Task: estimate the HSE06 on r²SCAN geometries result for an O atom (bonded to 3 Ga at 1.85 to 1.88 Å) in amorphous indium gallium oxide with an atomic In:Ga ratio of 1:2 (defect-free quenched configuration #8) (remark: such values missed their lab check; a learned potential made the glass).
Answer: quadrupole coupling C_Q of ¹⁷O 6.91 MHz

Q: What does DFT (r2SCAN) give for an O atom (bonded to 2 Ga and 1 Zn; 3.69 Å from the defect) at interstitial H (charge -1; as H on metal; nearest metals Zn at 1.6 Å, Ga at 1.8 Å, Zn at 2.4 Å, Ga at 3.0 Å and Zn at 3.1 Å) in amorphous gallium zinc oxide with an atomic Ga:Zn ratio of 1:1 (remark: such values missed their lab check; a learned potential made the glass; usually not the lowest form at this charge; the sign means little, as η is near 1)?
A: The quadrupole coupling C_Q of ¹⁷O is 3.93 MHz and the field-gradient asymmetry η is 0.96.

Task: estimate the HSE06 on r²SCAN geometries result for an O atom (bonded to 1 In, 1 Ga and 2 Zn; 2.88 Å from the defect) at interstitial H (charge +1; as a hydroxyl; nearest metals Ga at 2.3 Å, Ga at 2.4 Å, Zn at 2.5 Å, Zn at 2.9 Å and Ga at 3.1 Å) in amorphous oxide with a metal composition of In:Ga:Zn = 1:3:2 (remark: such values missed their lab check; a learned potential made the glass; includes a lasting rearrangement of the glass).
Answer: quadrupole coupling C_Q of ¹⁷O -1.53 MHz

Q: What does LAK on r²SCAN geometries give for an O atom (neighbours Zn at 1.88 Å (which has 3 O), In at 2.06 Å (4 O), In at 2.12 Å (5 O); 2.43 Å from the defect) at an O vacancy (charge +2; the missing O was bonded to 3 In and 1 Ga; nearest metals In at 2.4 Å, In at 2.5 Å, Ga at 2.6 Å, In at 2.8 Å and Zn at 3.4 Å) in amorphous oxide with a metal composition of In:Ga:Zn = 5:1:6 (remark: such values missed their lab check; a learned potential made the glass)?
A: The quadrupole coupling C_Q of ¹⁷O is 4.15 MHz and the field-gradient asymmetry η is 0.11.

Q: What does LAK on r²SCAN geometries give for an O atom (bonded to 1 In, 1 Ga and 2 Zn; 2.83 Å from the defect) at an O vacancy with one H 2.2 Å away (charge -1; as H on metal; the missing O was bonded to 1 In, 1 Ga and 2 Zn; the metals nearest to the vacant site are Ga at 1.7 Å, Zn at 1.8 Å, Zn at 2.3 Å, In at 2.4 Å and Zn at 2.9 Å) in amorphous InGaZnO4 (cooled at 3 K/ps) (remark: such values missed their lab check; a learned potential made the glass; metals trap two of the electrons, and in HSE06 such forms are almost never as stable as charge +1; the sign means little, as η is near 1)?
A: The quadrupole coupling C_Q of ¹⁷O is -1.35 MHz.

Q: What does HSE06 on r²SCAN geometries give for an O atom (bonded to 1 In and 2 Ga; 3.01 Å from the defect) (the lower in coupling of 2 such) at interstitial H (charge -1; as H on metal; nearest metals Ga at 1.5 Å, In at 2.5 Å, Ga at 2.8 Å, Ga at 2.9 Å and Ga at 3.2 Å) in amorphous indium gallium oxide with an atomic In:Ga ratio of 1:5 (remark: such values missed their lab check; a learned potential made the glass; usually not the lowest form at this charge)?
A: The quadrupole coupling C_Q of ¹⁷O is 5.49 MHz.

Q: What does HSE06 on r²SCAN geometries give for an O atom (bonded to 2 In and 2 Zn at 1.95 to 2.25 Å) in amorphous indium zinc oxide with an atomic In:Zn ratio of 1:2 (defect-free quenched configuration #3) (remark: such values missed their lab check; a learned potential made the glass)?
A: The quadrupole coupling C_Q of ¹⁷O is -1.79 MHz.

Task: estimate the LAK on r²SCAN geometries result for an O atom (bonded to 1 In and 3 Zn; 3.38 Å from the defect) at an O vacancy holding one H (charge -1; as H on metal; the missing O was bonded to 2 In and 2 Zn; nearest metals Zn at 1.7 Å, In at 1.8 Å, Zn at 2.0 Å, In at 2.4 Å and In at 3.5 Å) in amorphous oxide with a metal composition of In:Ga:Zn = 2:1:3 (remark: such values missed their lab check; a learned potential made the glass; it may ionize in a larger cell; metals trap two of the electrons, and in HSE06 such forms are almost never as stable as charge +1; the sign means little, as η is near 1).
Answer: quadrupole coupling C_Q of ¹⁷O -2.54 MHz

Q: What does HSE06 on r²SCAN geometries give for an O atom (bonded to 3 In at 2.08 to 2.13 Å) in amorphous oxide with a metal composition of In:Ga:Zn = 10:1:1 (defect-free quenched configuration #5) (remark: such values missed their lab check; a learned potential made the glass)?
A: The quadrupole coupling C_Q of ¹⁷O is 4.51 MHz.

Task: estimate the HSE06 on r²SCAN geometries result for an O atom (bonded to 1 Ga and 2 Zn; 3.04 Å from the defect) at an O vacancy (charge 0; the missing O was bonded to 1 In and 2 Ga; nearest metals In at 1.2 Å, Ga at 1.6 Å, Ga at 3.2 Å, Ga at 3.3 Å and Ga at 3.4 Å) in amorphous oxide with a metal composition of In:Ga:Zn = 1:4:1 (remark: such values missed their lab check; a learned potential made the glass; includes a lasting rearrangement of the glass).
Answer: quadrupole coupling C_Q of ¹⁷O 6.25 MHz

Task: estimate the HSE06 on r²SCAN geometries result for an O atom (bonded to 1 In and 3 Zn; 3.07 Å from the defect) at an O vacancy holding one H (charge -1; as H on metal; the missing O was bonded to 1 In and 3 Zn; nearest metals Zn at 1.9 Å, Zn at 2.1 Å, Zn at 2.1 Å, In at 2.2 Å and Zn at 3.1 Å) in amorphous indium zinc oxide with an atomic In:Zn ratio of 1:3 (remark: such values missed their lab check; a learned potential made the glass; it may ionize in a larger cell; metals trap two of the electrons, and in HSE06 such forms are almost never as stable as charge +1).
Answer: quadrupole coupling C_Q of ¹⁷O 4.11 MHz

Task: estimate the HSE06 on r²SCAN geometries result for an O atom (bonded to 3 In and 1 Ga; 2.79 Å from the defect) at an O vacancy holding two H (charge 0; as two H on metals; the missing O was bonded to 2 In and 1 Ga; nearest metals Ga at 1.9 Å, In at 2.0 Å, In at 2.1 Å, In at 3.4 Å and In at 3.8 Å) in amorphous indium gallium oxide with an atomic In:Ga ratio of 2:1 (remark: such values missed their lab check; a learned potential made the glass; the structure isn't a minimum in HSE06; includes a lasting rearrangement of the glass; the sign means little, as η is near 1).
Answer: quadrupole coupling C_Q of ¹⁷O -3.07 MHz

Task: estimate the DFT (r2SCAN) result for an O atom (bonded to 2 Ga and 1 Zn; 3.01 Å from the defect) (the higher in coupling of 2 such) at an O vacancy holding one H (charge +1; as H on metal; the missing O was bonded to 2 Ga and 1 Zn; nearest metals Ga at 1.7 Å, Zn at 3.0 Å, Ga at 3.0 Å, Ga at 3.2 Å and Ga at 3.5 Å) in amorphous Ga-Zn oxide (Ga:Zn = 2:1) (remark: such values missed their lab check; a learned potential made the glass; includes a lasting rearrangement of the glass).
Answer: quadrupole coupling C_Q of ¹⁷O 5.22 MHz and field-gradient asymmetry η 0.81

Q: What does LAK on r²SCAN geometries give for an O atom (neighbours Zn at 1.96 Å (which has 4 O), In at 2.11 Å (5 O), In at 2.23 Å (6 O), In at 2.46 Å (5 O); 2.14 Å from the defect) at an O vacancy (charge +2; the missing O was bonded to 2 In and 1 Ga; nearest metals In at 1.7 Å, Ga at 2.1 Å, In at 2.5 Å, Ga at 2.8 Å and Zn at 3.0 Å) in amorphous oxide with a metal composition of In:Ga:Zn = 2:3:1 (remark: such values missed their lab check; a learned potential made the glass; includes a lasting rearrangement of the glass; the sign means little, as η is near 1)?
A: The quadrupole coupling C_Q of ¹⁷O is -1.36 MHz and the field-gradient asymmetry η is 0.98.

Q: What does DFT (r2SCAN) give for an O atom (bonded to 2 In, 1 Ga and 1 Zn at 1.85 to 2.30 Å) in amorphous In-Ga-Zn oxide (In:Ga:Zn = 2:1:2) (defect-free, quenched sample 5) (remark: such values missed their lab check; a learned potential made the glass)?
A: The quadrupole coupling C_Q of ¹⁷O is -3.48 MHz and the field-gradient asymmetry η is 0.59.

Task: estimate the DFT (r2SCAN) result for an O atom (bonded to 4 In at 2.20 to 2.25 Å) in amorphous indium zinc oxide with an atomic In:Zn ratio of 5:1 (defect-free quenched configuration #3) (remark: such values missed their lab check; a learned potential made the glass).
Answer: quadrupole coupling C_Q of ¹⁷O -2.46 MHz and field-gradient asymmetry η 0.77